First-principles data

DFT-PBEsol gives Ru₅V₂W (Fmm2) a bulk modulus of 292 GPa.
DFT (r2SCAN) predicts that Hg₄ZnBeTeSe₅ (Cm) has a density of 7.230 g/cm³, a mean distance to the nearest neighbour of 2.455 Å, a lattice constant a of 7.320 Å, a lattice constant b of 12.58 Å, a lattice constant c of 6.978 Å and a β of the conventional cell of 90.38 °.
DFT (LDA) predicts that Al₄GaAs₄Sb (I-4m2) has a formation energy of -0.38 eV per atom.
vdW-DF3-opt1 predicts that TlSe-type GaInTe₂ (I4/mcm) (under 4 GPa) has a volume of 25.9 Å³ per atom.